DFT results

r²SCAN predicts that manganese substituting for hafnium ($\mathrm{Mn_{Hf}}$) (14-fold site) in hafnium gallium carbide Hf$_3$GaC in #63 (8.33% Mn-doped) (remark: doubtful: the run may have ended in a false, metastable or unconverged electronic or spin state) has a density of states within about 0.4 eV of the Fermi energy of 0.613 states/eV per atom, a cell spin magnetic moment of 0.025 μ_B and a highest spin magnetic moment among all atomic sites of 0.003 μ_B.

LDA gives the Mg-La-Pt compound Mg$_2$LaPt in #63 a density of states within about 0.4 eV of the Fermi energy of 0.592 states/eV per atom.